First-principles data

| Crystal | Space group | System | Method | Remark | Result |
|---|---|---|---|---|---|
| Si3N4(10-10) (β phase, NH2: 4.5 nm⁻², NH: 4.5 nm⁻²) | - | Cl atom (bonded to Al; accepting an H bond from N; one of 3 alike) of intact adsorbed AlCl3, adsorbed at an areal density of 0.76/nm² | r2SCAN ΔSCF on r2SCAN+rVV10 geometries | not checked against measurements | chemical shift ΔEb of the chlorine 2p3/2 binding energy relative to chlorine bonded to aluminum in AlCl3 vapour -3.96 eV; initial-state contribution to the Cl 2p3/2 core-level shift relative to Cl bonded to Al in gas-phase AlCl3 -2.61 eV; Cl 2p3/2 BE shift due to final-state effects, referenced to Cl bound to Al in AlCl3 vapor -1.35 eV |
| gaseous BH3(NH3) | - | name: amminetrihydridoboron | binary-encounter-Bethe (BEB) theory on Hartree-Fock orbitals with an ωB97M-V threshold | this method missed its lab check | peak electron-impact total ionization cross section (TICS) 6.55 Å² |
| Hf0.5Zr0.5O2 (Pca2₁) | - | (011) film, biaxial strain ε = -2%, one Hf16Zr16O64 quasirandom cell, lowest-lying unconstrained +P to −P path found, 32 f.u. | PBEsol | not checked against measurements; the path passes a structure below both polar states | activation barrier for ferroelectric switching 21.8 meV per formula unit |
| amorphous gallium zinc oxide with an atomic Ga:Zn ratio of 5:1 | - | O atom (bonded to 3 Ga at 1.83 to 1.99 Å), no defects, quench #6 | LAK on r2SCAN geometries | such values missed their lab check; a learned potential made the glass | ¹⁷O quadrupole coupling C_Q (eQV_zz/h) 5.52 MHz |
| gallium nitride (GaN) | - | manganese–tin defect pair (Mn_Ga–Sn_Ga), charge 0, spin 5/2, about C1 symmetry, nucleus: Ga with 4 N at 1.90 to 1.96 Å, 3.14 Å from the atom with the most spin | PBEsol on HSE06 geometries | - | ⁶⁹Ga nuclear quadrupole coupling eQV_zz/h -10.7 MHz; spin-up minus spin-down electron count in the atom's Voronoi cell 0.015 electrons |
| bulk solid MnCl2 | R-3m | etch reaction MnCl2(s) + 2 CH3COOH(g) → Mn(CH3COO)2(g) + 2 HCl(g) | RPBE//r2SCAN+rVV10 | only r2SCAN+rVV10 has a lab check's verdict | total reaction energy per atom removed 1.45 eV |
| Ir(hfac)(CO)2 adsorbed on Ir(211) precovered with 2.2 Si per nm² | - | 1.82 nm² cell, hfac: hexafluoroacetylacetonate | rev-vdW-DF2 | - | r_max(C–O), adsorbate-internal bonds 1.35 Å; largest C-C bond length inside the adsorbate 1.55 Å; r(Ir–O) within the adsorbate 2.17 Å; r_max(C–F), adsorbate-internal bonds 1.36 Å |
| gas-phase ion-pair formation e⁻ + Zr(NMe2)3(O2CH) → Zr(NMe2)2(O2CH)⁺ + NMe2⁻ + e⁻ | - | - | B2GP-PLYP-D3(BJ)//ωB97X-D3(BJ) | not checked against measurements | thermodynamic threshold energy at 0 K 8.56 eV |
| baddeleyite-type hafnium oxide | - | tin–nitrogen defect pair (Sn_Hf–N_i), charge +2, spin 1/2, about C1 symmetry, nucleus: Hf with 7 O at 2.06 to 2.27 Å and 1 N at 2.38 Å, 2.38 Å from the atom with the most spin | PBEsol on HSE06 geometries | the isotropic part lacks core polarization | isotropic hyperfine coupling constant of ¹⁷⁷Hf -6.95 MHz; dipolar ¹⁷⁷Hf hyperfine coupling constant T (A∥ = a_iso + 2T) -0.51 MHz |
| bare anatase-phase TiO2 (101) substrate | - | C atom (bonded to 2 O and C) of intact adsorbed EtCOOH, adsorbed at an areal density of 0.86/nm² | r2SCAN ΔSCF on r2SCAN+rVV10 geometries | less sure, as electrons probably drifted into a level that the hole pulls down | EB(C 1s) (adsorbate-free surface E_vac = 0, calibrated to one experimental line) 294.74 eV |
| GeO2/Ge(001) system with nitrogen incorporation | - | Ge atom (bonded to 3 Ge at 2.53 to 2.64 Å; 0.0 Å from the defect's centre; 0.5 Å into the Ge from the interface) at a Ge dangling bond (backed by three Ge) (charge -1; 0.5 Å into the Ge from the interface) in a stack | r2SCAN ΔSCF on HSE06 geometries | atoms' shifts narrowly missed their lab check; one small model of the interface | Ge 2p core-level shift relative to the same atom in the defect-free structure -0.96 eV |
| initially bare ZrN(100), after replacing 2.4 N per nm² by 3 F each | - | removal of one surface atom as ZrF(g), lateral cell area of 0.84 nm² | r2SCAN+rVV10 | not checked against measurements; an upper bound | energy of removal at the most favourable site found, using surface ligands where any are needed 8.13 eV |
| CH3C(CH3)NCCH2* → CH3CCH3* + CH2CN* on the Al/Cu-terminated η2-CuAl(001) surface, indexed with b < c < a | - | - | harmonic transition-state theory on RPBE//rev-vdW-DF2 | - | decadic logarithm of the forward rate coefficient in s⁻¹ at 200 °C 0.9; decadic logarithm of the forward rate coefficient in s⁻¹ at 300 °C 3.0; decadic logarithm of the forward rate coefficient in s⁻¹ at 400 °C 4.5; log₁₀(k_−1/s⁻¹), reverse step, per site with θ = 1 for each reacting adsorbate, T = 300 °C 0.1 |
| clean GaAs(110) surface | - | N atom (bonded to 2 C and Zr, and to Ga of the surface; one of 2 alike) of intact adsorbed Zr(NMe2)4, adsorbed at an areal density of 0.74/nm² | HSE06 ΔSCF on r2SCAN+rVV10 geometries | its lab check passed, but had no case like this | EB(N 1s) (adsorbate-free surface E_vac = 0, calibrated to one experimental line) 403.72 eV |
| indium phosphide (InP) | - | silicon–vacancy defect pair (Si_In–V_P), charge +1, spin 1/2, about Cs symmetry, nucleus: P with 4 In at 2.55 to 2.57 Å, 6.27 Å from the atom with the most spin | PBEsol on HSE06 geometries | the isotropic part lacks core polarization; in a test radical the isotropic part was over 25% off the all-electron value | isotropic component of the phosphorus-31 hyperfine tensor 36.5 MHz; dipolar ³¹P hyperfine coupling T (A∥ = A_iso + 2T) 6.63 MHz |
| pristine (-111) facet of m-ZrO2 | - | surface O atom (bonded to 3 Zr, and to Si of the adsorbate; 0.5 Å below the adsorbate-free surface's top heavy atom) beside intact adsorbed SiH2(NHtBu)2, adsorbed at an areal density of 0.75/nm² | HSE06 ΔSCF on r2SCAN+rVV10 geometries | its lab check passed, but had no case like this | EB(O 1s) (adsorbate-free surface E_vac = 0, calibrated to one experimental line) 535.98 eV; O 1s core-level shift with respect to the substrate line 0.80 eV |
| Ge-doped α-Ga2O3 (R-3c) with 6.25% of the Ga sites substituted (2.6×10²¹ cm⁻³) | - | periodically repeated neutral dopants, lattice constants fixed at the undoped r2SCAN values, no SOC | r2SCAN | not checked against measurements | EF relative to the CB edge 1.743 eV |
| a 4-layer stack of GaS in AbbA BaaB AccA CaaC stacking | - | sites lettered from the bottom, anions in capitals | r2SCAN+rVV10 | not checked against measurements | VBM relative to the vacuum level above (at 0.07 of the way from Γ to K) -5.979 eV; proportion of the valence-band-edge state localised in layer 1 from the bottom 13 %; proportion of the valence-band-edge state localised in layer 2 from the bottom 36 %; proportion of the valence-band-edge state localised in layer 3 from the bottom 38 %; proportion of the valence-band-edge state localised in layer 4 from the bottom 13 %; conduction band minimum at M relative to the top vacuum level -3.901 eV |
| amorphous In-Ga-Zn oxide (In:Ga:Zn = 1:3:6) | - | O atom (bonded to 1 Ga and 3 Zn; to 1 Ga and 2 Zn without the defect; 3.35 Å from the defect) at interstitial H (charge +1; as a hydroxyl; nearest metals Zn at 2.3 Å, Zn at 2.4 Å, Zn at 2.5 Å, Zn at 2.6 Å and In at 2.8 Å) | r2SCAN | not checked against measurements; a learned potential made the glass; includes a lasting rearrangement of the glass; without the cell's charged background, about 0.2 eV higher per unit of positive charge; with the core hole its sign may differ | initial-state contribution to the O 1s binding energy shift from the average over O atoms in the defect-free film 0.21 eV; O 1s binding energy shift in the initial-state approximation, relative to the same atom without the defect 0.53 eV |
| otherwise H-covered 4H-SiC(000-1) with bilayer steps | - | reaction CH3Cl(g) → CH3* + Cl* (dissociative adsorption) at two neighbouring atoms of a step's edge (bare Si and bare Si), 2.62 nm² cell | RPBE//r2SCAN+rVV10 | not checked against measurements; a structure isn't fully relaxed; its electronic state is in doubt | reaction energy relative to the separated reactants -3.61 eV |
| silicon (Si) | - | ruthenium interstitial defect, neutral defect with 2 unpaired electrons, concentration 1 × 10²⁰ cm⁻³ | PBEsol (partly with r2SCAN force constants) + T-matrix and Boltzmann transport | the same calculation in r2SCAN missed its lab check; leaves out scattering by the defect's spin or reorientation; from a small supercell, whose images affect the defect strongly | κL (300 K, massless defect, IFC perturbation only) 101 W/m·K |
| aluminum (Al) | Fm-3m | random distribution of Rh on the Al sublattice, concentration of 2.9 per 100 host sites | PBEsol | - | typical spacing from one rhodium atom to the closest other rhodium atom 4.36 Å; typical distance d(Rh–Al) to the closest Al atom 2.70 Å; typical spacing from one aluminum atom to the closest other aluminum atom 2.80 Å |
| RhH(PF3)4(g) + 9/2 O3(g) → Rh(s) + 4 POF3(g) + 9/2 O2(g) + 1/2 H2O(g) | - | - | ωB97M(2) with measured sublimation enthalpies | the same calculation in ωB97M-V missed its lab check | change in enthalpy on reaction, ΔH, at 298 K -19.28 eV |
| Mo diffusion along the coincidence interface of Ru(0001) with O-terminated α-quartz SiO2(0001) | - | coincidence-site match of 13:4 surface cells, θ = 13.9°, SiO2 strain -0.9%, -0.9% | r2SCAN | this method missed its lab check; an idealized interface; metastable, as the host can rebuild around the defect | segregation energy, E_seg, with respect to the most stable bulk site in Ru (negative for attraction) -1.19 eV |